| compound | symmetry | system | functional | remark | result |
|---|---|---|---|---|---|
| gaseous Hf(OMe)4(PMe3)⁺ | - | doublet, cation of: tetramethoxo(trimethylphosphine)hafnium | ωB97X-D3(BJ) | - | trimethylphosphine ligand spin population (Hirshfeld analysis) 0.74 |
| SiC | F-43m | Si on C's site at the C core of the Lomer edge dislocation, Burgers vector 1/2⟨110⟩, line along ⟨110⟩, glide plane (001), core structure: 5/7 ring, one defect per 12.3 Å of line | DFT (r2SCAN) | this method missed its lab check in Si; the crystal between the cell's cores is strongly sheared | segregation energy to the dislocation with E$_{F}$ at VBM + 0.34 eV, sign chosen so that positive means attraction 2.19 eV; segregation energy to the dislocation with E$_{F}$ at VBM + 1.66 eV, sign chosen so that positive means attraction 2.19 eV |
| single Zr adatom at a close-packed step of V(110) | - | - | transition-state theory on r²SCAN+rVV10 with PBEsol's prefactor | this method missed its lab check on barriers; the search for paths was incomplete; the program warned about an electronic state | k$_{hop}$,down per path (T = 25 °C) 3.5e-18 s⁻¹; k$_{hop}$,down per path (T = 100 °C) 3.3e-12 s⁻¹; k$_{hop}$,down per path (T = 250 °C) 2.2e-05 s⁻¹; k$_{hop}$,down per path (T = 400 °C) 0.13 s⁻¹ |
| AsGa | - | oxygen-zinc pair (O$_\text{As}$–Zn$_\text{Ga}$), q = 0 | DFT (r2SCAN) | - | 3-atom average of the Ga net atomic charge (Bader) at 2.8 Å from the defect center 0.91 e; 3-atom average of the As net atomic charge (Bader) at 3.2 Å from the defect center -0.69 e; 2-atom average of the As net atomic charge (Bader) at 4.0 Å from the defect center -0.67 e; 2-atom average of the Ga net atomic charge (Bader) at 4.2 Å from the defect center 0.67 e; 3-atom average of the As net atomic charge (Bader) at 5.0 Å from the defect center -0.67 e; 3-atom average of the Ga net atomic charge (Bader) at 5.1 Å from the defect center 0.66 e |